Calculated properties

Fe4PdNi7 (space group P-1) by DFT-HSE06 (remark: doubtful: it includes the strain energy of another functional's geometry) => E_form -0.15 eV/atom
ScPd2AgGa2 (space group P-3m1, #164) by DFT (LDA) (remark: doubtful: it includes the strain energy of another functional's geometry) => E_form -0.63 eV/atom
AgPd7 (space group C2/m, #12) by PET-MAD-S 1.6 (machine-learned potential) => E_form 0.00 eV/atom
Zr8C5N3 (space group R-3m, #166) by DFT-HSE06 => E_form -1.39 eV/atom
Mn2GeBr6 (space group C2/m, #12) by r²SCAN+rVV10 => E_form -1.21 eV/atom
Sr3CaO4 (space group Pm-3m) by DFT-PBEsol => E_form -2.86 eV/atom
RbAg2AuSe2 (space group C2/m) by MS2 (remark: doubtful: it includes the strain energy of another functional's geometry) => E_form -0.38 eV/atom
CdSbI (space group P21/m, #11) by rVV10 => E_form -0.43 eV/atom
spinel zinc aluminum selenide by GAM => E_form -0.28 eV/atom
MgSc3Au2 (space group P4/mmm) by MS-B86bl (remark: doubtful: it includes the strain energy of another functional's geometry) => E_form -0.63 eV/atom
TiVMo2Pd2 (space group Imma) by r²SCAN-L => E_form -0.27 eV/atom
Ti2ZrMoSe6S2 (space group C2) by DFT-r2SCAN (remark: doubtful: it includes the strain energy of another functional's geometry) => E_form -1.19 eV/atom
TiNi3Zn2 (space group P4/mmm, #123) by DFT (LDA) (remark: doubtful: it includes the strain energy of another functional's geometry) => E_form -0.35 eV/atom
RbK2OsO4 (space group I-4m2, #119) by DFT-r2SCAN => E_form -1.50 eV/atom
Hf4InC2Sb (space group P-6m2, #187) by DFT-r2SCAN => E_form -0.84 eV/atom
Zr2TaS6 (space group C2/m, #12) by vdW-DF-C09 (remark: doubtful: it includes the strain energy of another functional's geometry) => E_form -1.61 eV/atom
CuGa2AsTe2 (space group I-4m2, #119) by PET-MAD-S 1.6 (machine-learned potential) => E_form -0.38 eV/atom
BaPdSeS (space group P21/m, #11) by WC => E_form -1.30 eV/atom
ordered Mg0.5Zn0.5Hf0.5Zr0.5 (space group P4mm, #99) by BLYP (remark: doubtful: it includes the strain energy of another functional's geometry) => E_form -0.11 eV/atom
Ti8Co7Ir (space group I4/mmm, #139) by DFT-PBEsol => E_form -0.47 eV/atom
ordered Mg0.125Cd0.5Zn0.375S (space group P3m1, #156) by PET-OMat-S (machine-learned potential) => E_form -0.78 eV/atom
Hf3Ti2In (space group Cmmm, #65) by PET-OMAD-S (machine-learned potential) => E_form -0.10 eV/atom
Ca3Ga2O6 (space group I4/mmm, #139) by DFT-PBEsol => E_form -2.51 eV/atom
Ga2Se5 (space group I4/m, #87) by DFT-r2SCAN => E_form -0.46 eV/atom